Co₂CuAl₃ (P4/mmm)
functional: MACE-MPA-0 (machine-learned potential)
Hill shear modulus: 81.53 GPa
Hill-averaged Young's modulus: 210.3 GPa
elastic tensor component C11: 248.3 GPa
elastic tensor component C12: 122.6 GPa
elastic tensor component C13: 137.8 GPa
elastic tensor component C33: 210.7 GPa

Zn₂HgS₃ (Cmc2₁)
functional: PET-OMat-S (machine-learned potential)
Hill shear modulus: 25.73 GPa
Hill-averaged Young's modulus: 67.82 GPa
frequency of the highest optical mode at Γ in the computed cell: 310.8 cm^-1
VRH Poisson's ratio: 0.318
longitudinal wave velocity of the polycrystalline aggregate: 4.251 km s⁻¹
aggregate shear-wave velocity VS: 2.197 km s⁻¹